First-principles data

Crystal, Case, Functional, Remark, Nearest surface Si distance from adsorbate Rh [Å], Shortest Rh-Rh bond length at the adsorbate/surface interface [Å], Nearest surface Rh distance from adsorbate Cl [Å], Nearest surface Si distance from adsorbate Cl [Å], Longest Rh–Cl bond in the adsorbed species [Å]
"RhCl3 adsorbed on Si-terminated RhSi(011) (MnP type, axes b < a < c) carrying 7.6 preadsorbed Cl per nm²", supercell area of 1.58 nm², rev-vdW-DF2, "the layer rearranges into a higher form than its reference, and a lower one may exist; an adsorbed state may be short-lived", 2.22, 2.72, 2.54, 2.17, 2.56